Calculated properties

amorphous In2O3, O atom (bonded to 4 In; 3.58 Å from the defect) at an O vacancy holding one H (charge +1; as H on metal; the missing O was bonded to 3 In; nearest metals In at 1.9 Å, In at 2.0 Å, In at 2.9 Å, In at 3.6 Å and In at 3.7 Å); r2SCAN (remark: such values missed their lab check; a learned potential made the glass); quadrupole coupling C_Q of ¹⁷O: -3.18 MHz; field-gradient asymmetry η: 0.89
aqueous conversion of [CoF3(H2O)3] (octahedral, singlet) to [CoF3(H2O)3] (octahedral, quintet); ωB97M-V/SMD//B3LYP-D4 with 12 explicit outer waters and a learned potential's vibrations (remark: not checked against measurements; unsure by about 10 kJ/mol); standard Gibbs energy change at 25 °C: 10.0 kJ/mol
Nb5N6 (space group P63/mcm); r2SCAN+rVV10//rev-vdW-DF2 (remark: not checked against measurements); formation energy: -1.35 eV/atom
amorphous InGaZnO_x (In/Ga/Zn molar ratio 10/1/1), O atom (bonded to 3 In at 2.05 to 2.18 Å), defect-free, quenched sample 2; r2SCAN with semicore states (remark: such values missed their lab check; a learned potential made the glass); quadrupole coupling C_Q of ¹⁷O: 3.75 MHz
gaseous TaF(OH)⁺, triplet, cation of: fluoro(hydroxo)tantalum; ωB97M-V//ωB97X-D3(BJ) (remark: the singlet is spin-contaminated, so the true gap is probably about twice this); electronic energy of the singlet relative to the triplet: 0.10 eV
gaseous osmium tetroxide (OsO4), Os atom (bonded to 4 O), isolated molecule; HSE06 ΔSCF on r2SCAN+rVV10 geometries (remark: its lab check passed, but lacked some of these elements; functionals disagree widely; less sure for a transition metal in a compound); core-level Os 4f7/2 binding-energy shift (relative to Os bonded to 10 C in gaseous OsCp2): 9.71 eV
hafnon (hafnium(IV) silicate), Cu(Hf) defect, in its lowest form at each charge; DD-r2SCAN (remark: not checked against measurements); relaxation volume (charge -3, Fermi level at the valence band top): 9.6 Å³; relaxation volume (charge -3, Fermi level at the conduction band bottom): -2.1 Å³; slope of the formation energy with tensile biaxial strain in the (001) plane (charge -3, Fermi level at the valence band top): -130 meV/%; slope of the formation energy with tensile strain under uniaxial stress along [100] (charge -3, Fermi level at the valence band top): -62 meV/%
second transition state in the aqueous cleavage of the Ga-O bond of Ga(OH)2(H2O)-OIn(OH)2(H2O) (a cluster model of an oxide of In, Ga, Zn or Sn, such as IGZO or ITO) by HF2⁻, 3 further explicit waters, etchant at 1 mol/L, a path on which the metal first binds the new group; at this point: Ga-F forms; B3LYP-D4/C-PCM; Ga-O distance (bond to the leaving group): 1.902 Å; magnitude of the imaginary frequency: 93 cm-1; Ga-F distance (forming bond): 2.649 Å; angle between the forming bond and the bond to the leaving group: 80 degrees
reaction SiF2(OSiH3)2 + NH3 → SiF2(NH2)(OSiH3) + SiH3(OH) in aqueous solution, undissociated molecules at 1 mol/L in pure water, no explicit solvent; ωB97M-V/SMD//B3LYP-D4 (remark: checked against only a few measurements); Gibbs energy of reaction at 25 °C: 40.4 kJ/mol; electronic energy of reaction: 44.6 kJ/mol
InGaZnO4 (amorphous), O atom (bonded to 1 In and 2 Ga; 3.47 Å from the defect) at interstitial H (charge -1; as H on metal; nearest metals Zn at 1.7 Å, Zn at 1.7 Å, Ga at 2.8 Å, Zn at 3.4 Å and Ga at 3.5 Å); HSE06 on r2SCAN geometries (remark: such values missed their lab check; a learned potential made the glass; usually not the lowest form at this charge; includes a lasting rearrangement of the glass); quadrupole coupling C_Q of ¹⁷O: 5.39 MHz
MoOCl4 on (2×1) Si0.5Ge0.5(100) with the dimer dangling bonds saturated by hydrogen, one H per dimer atom, coverage 0.82 per nm², intact; RPBE-D3//r2SCAN+rVV10 (remark: not checked against measurements; the gap nearly closes, so it's sensitive to the cell and method; one random arrangement of the alloy); adsorption energy (negative if bound): -0.93 eV
reaction Ru(acac)2(CO)2* + O* → Ru(acac)(CO)2* + CH3C(O)2CHC(CH3)O* on Ru(0001), acac: acetylacetonate; RPBE//rev-vdW-DF2 (remark: only an estimate, as no saddle converged); activation barrier from the separately adsorbed reactants: 0.81 eV
4H-SiC (space group P63mc), Ru migration by the interstitial mechanism, path: the lowest for long-range travel within one plane, charge 0; PBEsol (remark: a rival form or path lies close; not checked against measurements); migration volume (positive if pressure raises the barrier): 4.1 Å³; slope of the migration barrier with tensile biaxial strain in the (001) plane: -265 meV/%; slope of the migration barrier with tensile strain under uniaxial stress along [100] (minimum over orientations): -181 meV/%; slope of the migration barrier with tensile strain under uniaxial stress along [100] (maximum over orientations): 27 meV/%
non-crystalline In-Zn oxide of metal composition In:Zn = 1:1, O atom (neighbours Zn at 1.91 Å (which has 4 O), Zn at 2.02 Å (5 O), Zn at 2.06 Å (4 O), In at 2.23 Å (6 O)), defect-free, quenched sample 4, 1 eV broadening, energy scale calibrated to ZnO's measured peak; r2SCAN with half a core hole (remark: not checked against measurements; a learned potential made the glass); peak cross-section of the O K-edge absorption (1st of 2 peaks): 1.19 Mb; peak cross-section of the O K-edge absorption (2nd of 2 peaks): 0.60 Mb
bare Co(0001) slab, surface Co atom (bonded to H and 9 Co; level with the adsorbate-free surface's top heavy atom; one of 4 alike) beside reacted CoCp2 (split into C10H8Co (on Co) and 2 × H (on Co)), coverage 1.19 per nm²; r2SCAN ΔSCF on r2SCAN+rVV10 geometries (remark: its lab check passed, but had no case like this; other products may be lower; about the mean of a spin-split line); core-level Co 2p3/2 binding-energy shift (relative to the substrate's own line): -0.06 eV; initial-state part of the Co 2p3/2 shift (relative to the substrate's own line): -0.06 eV; final-state (screening) part of the Co 2p3/2 shift (relative to the substrate's own line): 0.00 eV
Ag_5 on unpassivated Si(100) p(2×2) (buckled-dimer reconstruction), lowest form found, unreacted with the surface; r2SCAN+rVV10 (remark: this method missed its lab check); energy per atom relative to the bulk metal: 0.21 eV; binding energy per atom against free atoms (positive if bound): 2.96 eV; energy to split into adsorbed clusters of 3 and 2 atoms: 0.37 eV
orthorhombic Pca2_1 ZrO2 with Al and Y on 3.12% and 3.12% of the cation sites and compensating V_O on 1.56% of the O sites, stress-free, one quasi-random Zr30AlYO63 cell, uniform polarization reversal with the polar and spacer layers swapping roles; HSE06 on r2SCAN+rVV10 geometries; theoretical band gap (at the transition state): 5.30 eV
Ta(NH2)Cp2 adsorbed on N-terminated ε-TaN(10-11); rev-vdW-DF2; net Bader charge on the adsorbate: -0.57 e; work function change on adsorption (one adsorbate per 1.96 nm²): -0.67 eV; highest harmonic wavenumber of the adsorbate: 3441 cm-1
baddeleyite-type hafnium(IV) oxide, V(O)–F(O) pair, on the O site with 4 Hf neighbours at a mean 2.20 Å and the O site with 3 Hf neighbours at a mean 2.08 Å, net spin 1 μB at charge +2 and 0 μB at charge +1, in a metastable form at charge +2; HISS (remark: the pair isn't bound at some charges); mass-weighted displacement ΔQ between the charge states (+2/+1): 2.92 amu^½ Å; largest displacement of an atom between the charge states (+2/+1): 0.10 Å
scandium monosilicide(010) surface (space group Cmcm), outer planes as cut: Si/Sc/Sc/Si at depths of 0.0/0.6/2.8/3.3 Å, axes: 4.0 × 9.9 × 3.7 Å; rev-vdW-DF2 (remark: not checked against measurements); surface energy: 1.81 J/m2
single interstitial Cu atom in a-TaN, relaxed from the largest voids, mean over sites; PBEsol on r2SCAN geometries (remark: the same calculation in r2SCAN missed its lab check; a learned potential made the glass; single hops understate the barrier to diffusion); barrier of the easiest single hop: 1.71 eV; solution energy at the easiest hop's saddle (against bulk Cu): 2.49 eV
pristine NiAl(110), surface Al atom (bonded to 6 Ni and 2 Al, and to N of the adsorbate; 0.4 Å above the adsorbate-free surface's top heavy atom; one of 2 alike) beside intact adsorbed Zr(NMe2)4, coverage 1.08 per nm²; r2SCAN on r2SCAN+rVV10 geometries; Bader charge of Al (ground state): 1.81 e; Bader charge of Al (with the core hole, counting its charge): 0.49 e
amorphous SiCN:H dielectric whose H atomic fraction is 39% (represented by Si36N22C28H54), one He atom, at one cell's lowest site, centred 2.29 Å from the nearest atom of the undisturbed glass, closest contact He to H 2.30 Å; r2SCAN+rVV10 (remark: not checked against measurements; the glass is a bond-switching model); solution energy (from the free gas, negative if bound): -0.03 eV; zero-point correction to the solution energy: 0.02 eV
monolayer MoS2 with an adsorbed Pd_4 cluster, lowest form found, unreacted with the surface; r2SCAN+rVV10 (remark: this method missed its lab check; this method wrongly makes the bulk metal magnetic); energy per atom relative to the bulk metal: 1.57 eV
gas-phase dissociative electron attachment e⁻ + Ge(OH)(OiPr) → Ge(OH)⁻ + OiPr; ωB97M-V//ωB97X-D3(BJ) (remark: not checked against measurements); thermochemical threshold energy at 0 K: 3.49 eV
gas-phase DI process e⁻ + RhF(NH2) → 2e⁻ + RhF⁺ + NH2; PBE0-D3(BJ)//ωB97X-D3(BJ) (remark: not checked against measurements; a ground state's spin is unsure); thermochemical threshold energy at 0 K: 11.93 eV
Ta segregated at the Σ3 (112)[1-10] symmetric tilt grain boundary in fcc Rh, substituting for Rh 1.4 Å from the boundary plane, one solute atom per 0.71 nm²; r2SCAN (remark: this method missed its lab check); segregation energy from a substitutional site in bulk Rh (negative if bound): 0.13 eV
cleavage of adsorbed cyclo[CH(SiI3)CHCHCHCH] into adsorbed cyclopentadienyl and adsorbed SiI3 on the mixed Co/Si-terminated CoSi(100) surface; RPBE//rev-vdW-DF2; activation barrier from the adsorbed reactant: 0.58 eV; energy of the transition state relative to the gas-phase reactant: 0.31 eV
orthorhombic Pca2_1 ZrO2 with Y and Ti on 12.5% and 6.25% of the cation sites and compensating V_O on 3.12% of the O sites, stress-free, one quasi-random Zr26Y4Ti2O62 cell, single domain, axis 1 the long one and 3 along the polarization as counted from fluorite; HSE06 (remark: not checked against measurements; the polar phase is strongly distorted); elastic constant C44: 71 GPa; elastic constant C55: 61 GPa; elastic constant C66: 81 GPa
perovskite-type LaLuO3, (001) film at -1% biaxial strain, space group P21/m, pseudocubic axes a ≤ b, single domain at 0 K and fixed strain; LDA (remark: not checked against measurements); permittivity between fields of ±1 MV/cm (normal to the film): 28.8; polarization induced by 1 MV/cm (normal to the film): 2.46 μC/cm²; energy density stored at 1 MV/cm (normal to the film): 1.24 J/cm³
W(110) (clean surface), diethyl sulfide adsorbed, 1.13 nm² cell, gas at 10 Pa; transition-state theory on optB88-vdW//r2SCAN+rVV10 (remark: not checked against measurements); log10 of the equilibrium fractional coverage by the intact molecule, ignoring reactions (250 °C): 0.0
interstitial oxygen near the interface between amorphous SiO2 and the underlying amorphous InGaZnO4, 3.0 Å into the amorphous InGaZnO4 from interface 2, bonded to 1 In + 1 O at charge +1, bonded to 3 In at charge -2; r2SCAN (remark: one site in one model; the glass itself may hold the carrier; includes a wider rearrangement of the stack; not converged with the cell's size; its depth differs with its charge; the same calculation in HSE06 missed its lab check); transition level above valence band of amorphous InGaZnO4 (0/-2): 1.31 eV